LAK on r²SCAN geometries gives a Zn atom (bonded to 4 O at 1.93 to 2.07 Å) in amorphous InGaZnO4 (cooled at 270 K/ps) (defect-free, quenched sample 1) (remark: such values missed their lab check; a learned potential made the glass) a ⁶⁷Zn quadrupole coupling C_Q (eQV_zz/h) of 21.4 MHz.
HSE06 on r²SCAN geometries predicts that an O atom (bonded to 2 In and 1 Ga; 3.16 Å from the defect) at an O vacancy holding one H (charge +1; as H on metal; the missing O was bonded to 2 In and 1 Ga; nearest metals Ga at 1.9 Å, In at 2.2 Å, In at 2.4 Å, Ga at 3.0 Å and Ga at 3.4 Å) in amorphous InGaO_x (In/Ga = 1/2) (remark: such values missed their lab check; a learned potential made the glass; the sign means little, as η is near 1) has a ¹⁷O quadrupole coupling constant (C_Q) of 5.77 MHz.
ωB97M-V//ωB97X-D3(BJ) predicts that dissociative ionization of gaseous InH(NH$_{2}$) into In(NH$_{2}$) + H⁺ + 2 e⁻ by electron impact (remark: not checked against measurements) has a thermochemical threshold at 0 K of 14.55 eV.
DD-r²SCAN gives H in an interstitial position next to H in an interstitial position in tetragonal zirconium silicate (No. 141) (charge-state-specific ground-state geometry) (remark: the pair may not be bound; not checked against measurements) a (2+/0) level relative to the valence band maximum of 4.52 eV, a dε(+2/0)/dP, referenced to the VBM of -2 meV/GPa and a d[E$_{C}$ − ε(+2/0)]/dP of 29 meV/GPa.
r²SCAN+rVV10//rev-vdW-DF2 gives the reaction C2H6* → 2 CH3* on Mo(111) (remark: not checked against measurements) an energy change of the surface reaction, each species adsorbed on its own of -0.56 eV.
r²SCAN on HSE06 geometries predicts that a C-for-Si substitution next to an O-for-N substitution in beta-silicon nitride (charge -2, spin 1/2, on the N site with 3 Si at a mean 1.74 Å, about C1 symmetry, nucleus: Si with 4 N at 1.74 to 1.76 Å, 2.92 Å from the atom with the most spin) (remark: the isotropic part lacks core polarization) has a ²⁹Si Fermi contact term of -36.1 MHz and an A$_{dip}$(²⁹Si) (A∥ = A$_{iso}$ + 2A_dip) of -2.93 MHz.
r²SCAN+rVV10 gives Zn-Zr co-doped wurtzite AlN with 12.5% Zn and 12.5% Zr on the cation sites (no applied stress, one SQS realization with cell contents Al$_{36}$Zn$_{6}$Zr$_{6}$N$_{48}$) a basal-plane static dielectric constant at fixed strain of 9.45 and a static dielectric constant along c at fixed strain of 13.84.
HSE06-D3(BJ)//r²SCAN+rVV10 predicts that the etch step (*O)(*Si)(*SiH)SiH + H(g) → (*O)(*Si)SiH2 + *SiH• (H• breaking the Si-Si dimer bond; O inserted in one of its back bonds) on Si(100)-(2×1), with one H on each dimer atom (1.18 nm² cell) (remark: not checked against measurements) has an energy change from the separated reactants to the product of -1.36 eV.
ωB97M-V/SMD//B3LYP-D4 with 12 explicit outer waters plus a DLPNO-CCSD(T) correction found without them gives the aqueous-phase ligand exchange between [TiF$_{2}$(OH)$_{2}$(H$_{2}$O)$_{2}$] and HF yielding [TiF$_{3}$(OH)(H$_{2}$O)$_{2}$] + H$_{2}$O (remark: not checked against measurements, and ωB97M-V/SMD's mean absolute error on binding constants is 1.8 log units) a log_10 K (25 °C) of 3.2.
rev-vdW-DF2 gives Si$_{2}$I$_{6}$ (solid) (molecular crystal, SG Pnma, 4 f.u./primitive cell) (remark: this method missed its lab check on differences between like compounds; probably too high, as the crystal has no thermal expansion or disorder) a subl. entropy (298 K, 1 bar) of 193 J/(mol K).
ωB97M-V/SMD//B3LYP-D4 with no outer waters gives the aqueous conversion of [ZrF(H2O)7]³⁺ (dodecahedral, singlet) to [ZrF(H2O)6]³⁺ (capped octahedral, singlet) (balanced by liquid water) (remark: not checked against measurements) a standard Gibbs free energy change at 25 °C of 9.4 kJ mol⁻¹.
HSE06 gives an As3≡Ga• dangling bond near the HfO$_{2}$/GaAs(110) interface (interface 1 (upper (110) face of GaAs under HfO$_{2}$), 0.9 Å into GaAs) (remark: one site in one model) a net spin moment of the cell at charge -1 of 0.00 Bohr magnetons, a shortest bond length of the Ga atom, to As, charge state -1 of 2.642 angstrom and an atomic charge of Ga in the intrinsic atomic orbital basis, charge state -1 of -0.25 e.
detailed balance with unit sticking on r²SCAN+rVV10//rev-vdW-DF2 gives SiF$_{4}$ on Ru(0001) (remark: the same calculation in rev-vdW-DF2 missed its lab check on binding energies) a log10 of the desorption rate constant in s⁻¹ at 200 °C of 11.7, a log10 of the desorption rate constant in s⁻¹ at 300 °C of 12.2 and a log10 of the desorption rate constant in s⁻¹ at 400 °C of 12.4.
rev-vdW-DF2 on r²SCAN+rVV10 geometries predicts that isolated Ru atom on a suspended pristine GaSe monolayer (remark: the same calculation in r2SCAN+rVV10 missed its lab check) has an E$_{ads}$ at the most favorable site, referenced to the isolated atom, positive for binding of 5.44 eV and a transition-state energy for penetration relative to the free atom of -1.67 eV.
rev-vdW-DF2//r²SCAN+rVV10 gives Si(nPr)(OMe)3 adsorbed on amorphous HfO2 with 6.7 OH per nm² (coverage 0.42 per nm², intact) (remark: not checked against measurements; one small patch, and a learned potential made the glass) an E$_{ads}$ (negative for stable adsorption) of -1.20 eV.
r2SCAN gives N on O's site in amorphous In-Ga-Zn oxide (In:Ga:Zn = 2:1:2) (at an O site originally bonded to Ga at 1.90 Å, Zn at 2.05 Å, Zn at 2.05 Å, Zn at 2.05 Å) (remark: a learned potential made the glass; not checked against measurements, and a related check on crystals missed; a single hole may be bound too weakly; one site in one model) a (+/0) level's depth below the conduction band minimum of -0.33 eV, a (0/-) level's depth below the conduction band minimum of 0.22 eV, a (+/0) level relative to the valence band maximum of 1.49 eV and a (0/-) level relative to the valence band maximum of 0.94 eV.
r²SCAN-D4/SMD//B3LYP-D4 predicts that the aqueous cleavage of the Sn-O bond of Sn(OH)3-OSn(OH)2CH3 (a cluster model of a tin-oxo resist) by acid hydrolysis with H3O⁺ (3 extra explicit H2O, [etchant] = 1 M, hydrolysis pathway) (remark: this method missed its lab check; the change with temperature is unreliable; the metal has fewer neighbors than in many solids, so may react far more easily than its film; the metal may hold too few waters; ωB97M-V's barriers on metals are below measured ones; forms with a further bridge, which can be much lower, were left out) has a log10(k$_{Eyring}$/s⁻¹) per bond at 80 °C with 1 mol/L etchant of 3.6 and a log10(k$_{Eyring}$/s⁻¹) per bond at 160 °C with 1 mol/L etchant of 5.3.
r2SCAN predicts that an In atom (bonded to 5 O and 1 H; to 6 O without the defect; 2.18 Å from the defect) at an O vacancy holding two H (charge +2; as one H on metal and a hydroxyl; the missing O was bonded to 4 In; nearest metals In at 2.1 Å, In at 2.2 Å, In at 2.3 Å, In at 2.6 Å and In at 3.6 Å) in amorphous In-Ga oxide (In:Ga = 2:1) (remark: not checked against measurements; a learned potential made the glass; without the cell's charged background, about 0.2 eV higher per unit of positive charge; with the core hole its sign may differ) has an initial-state chemical shift of the In 1s binding energy from its mean in the defect-free film of 0.11 eV and an initial-state contribution to the In 1s binding energy shift, referenced to the same atom with no defect present of 0.32 eV.
RPBE on r²SCAN geometries gives vacancy-assisted Al migration in hexagonal pentatitanium trisilicide (No. 193) (Ti-site substitutional–vacancy pair, vacancy also on the Ti site) (remark: not checked against measurements) a solute–vacancy binding energy (positive = attractive) of 0.18 eV.
ωB97M-V//ωB97X-D3(BJ) gives gaseous TiMeCl2 (name: dichloro(methyl)titanium) (remark: not checked against measurements) a vertical ionisation energy (VIE) of 8.79 eV, an adiabatic ionization energy (AIE) of 8.41 eV, an E(neutral) − E(anion) with both at the neutral equilibrium geometry of 1.17 eV, an adiabatic electron affinity (EA_a) of 1.61 eV and an anion vertical detachment energy of 2.01 eV.
r2SCAN predicts that a Pt monovacancy in cubic platinum dialuminide (No. 225) has a point-defect relaxation volume from a 96-site supercell calculation of -3.8 Å³.
r2SCAN predicts that an O atom (bonded to 1 In and 2 Ga; 3.65 Å from the defect) at interstitial H (charge +1; as a hydroxyl; nearest metals Ga at 2.5 Å, In at 2.6 Å, Zn at 2.7 Å, Ga at 2.9 Å and Ga at 3.3 Å) in amorphous In-Ga-Zn-O (In:Ga:Zn = 1:3:2) (remark: not checked against measurements; a learned potential made the glass; without the cell's charged background, about 0.2 eV higher per unit of positive charge; with the core hole its sign may differ) has an initial-state chemical shift of the O 1s binding energy from its mean in the defect-free film of 0.09 eV and an initial-state contribution to the O 1s binding energy shift, referenced to the same atom with no defect present of 0.13 eV.
r²SCAN with spin–orbit coupling predicts that hexagonal Al$_{5}$Mo (No. 182) (crystal structure from r2SCAN) has a (ρ₀λ)_a, constant mean free path of 23.9 ×10⁻¹⁶ Ω m², a ρ₀λ product along c (constant mean free path approximation) of 29.4 ×10⁻¹⁶ Ω m² and a resistivity-mean free path product ρλ in the constant-λ approximation (from the orientationally averaged conductivity) of 25.5 ×10⁻¹⁶ Ω m².
r2SCAN gives Zn-Hf co-doped wurtzite AlN with 16.7% Zn and 16.7% Hf on the cation sites ((0001) film, biaxial strain ε = +3%, one quasi-random cation arrangement in an Al$_{32}$Zn$_{8}$Hf$_{8}$N$_{48}$ cell) (remark: not checked against measurements) a stiffened longitudinal acoustic velocity along c of 7.17 km s⁻¹.